DFT results

compound  case  functional  remark  mixing energy relative to isostructural SnSe2 and HfSe2 sheets [meV atom⁻¹]
Hf3SnSe8  nanosheet  PET-OMAD-S+D3(BJ) (machine-learned potential)  doubtful: the cell and its end members may not have kept one structure  30.43